Computed values

Crystal & Case & Method & Remark & Zn 2p core-level binding energy shift relative to the Zn average in the defect-free film [eV] \\
\hline
a-InGaZnO4 (cooling rate 270 K/ps) & Zn atom (neighbours O at 1.91 and 1.96 Å; H at 1.55 Å; nearest metal Zn at 3.03 Å; 1.55 Å from the defect) at interstitial H (charge -1; as H on metal; nearest metals Zn at 1.6 Å, Ga at 2.4 Å, Ga at 2.6 Å, Zn at 3.3 Å and Zn at 3.4 Å) & HSE06 ΔSCF on r2SCAN geometries & not checked against measurements; a learned potential made the glass; usually not the lowest form at this charge; includes a lasting rearrangement of the glass; without the cell's charged background, about 0.2 eV higher per unit of positive charge & 0.34 \\